DFT results

## a shorted capacitor of polar (Pca21) Hf0.5Zr0.5O2 (001) between Mo(110) electrodes, 8 cation planes thick, ordered alloy, bcc Mo strained to fit the film, abrupt single-domain model, polarization counted from cubic fluorite, with V in place of all the outermost cations and 1/2 O added for each outermost cation at its top interface
PBEsol with a finer k-mesh on r²SCAN+rVV10 geometries results
remark: not checked against measurements
energy difference between polarization states (up minus down): -0.73 J m⁻²

## ferroelectric o-phase (Pca21) Hf0.5Zr0.5O2 (001) layer between two grounded Ta-terminated TaN (111) contacts, 8 cation planes thick, ordered alloy, rock-salt TaN strained to fit the film, abrupt single-domain model, polarization counted from cubic fluorite, with 1 O added for each outermost cation at its top interface
spin-polarized r²SCAN+rVV10 on geometries relaxed without spin results
remark: not checked against measurements; an electrode reconstructed
energy difference between polarization states (up minus down): 0.30 J m⁻²

## wurtzite Al0.67Sc0.33N(0001) film sandwiched between two Mo(110) electrodes under short-circuit boundary conditions, 8 cation planes thick, ordered alloy with zigzag chains of the rarer cation, bcc Mo strained to fit the film, single domain, with Y in place of all the outermost cations at its top interface
PBEsol on r²SCAN+rVV10 geometries results
remark: not checked against measurements; an interface reacted; an energy is sensitive to spin
energy difference between polarization states (up minus down): 0.33 J m⁻²

## shorted capacitor of polar (Pca21) Hf0.5Zr0.5O2 (001) on Ti-ended TiN(111) and under Al(111), 8 cation planes thick, ordered alloy, rock-salt TiN and fcc Al strained to fit the film, abrupt single-domain model, polarization counted from cubic fluorite
spin-polarized r²SCAN+rVV10 on geometries relaxed without spin results
remark: not checked against measurements; the top electrode is strained by up to 6.9%; an electrode reconstructed
energy difference between polarization states (up minus down): -0.45 J m⁻²